Computed values

o-hafnium dioxide in Pca21, orthorhombic, V_{Hf}-V_{O} associate / HSE06 (remark: v_Hf(-4) may not be converged; v_Hf can rearrange into a lower defect) / binding energy E_b (Fermi energy at mid-gap, isolated defects minus complex) 3.22 eV
tetragonal CuPS3(100) surface in P42/mnm, tetragonal, terminated by 2 S over S / r²SCAN / shift of the outer S atoms toward the vacuum, relative to the slab midplane -0.02 Å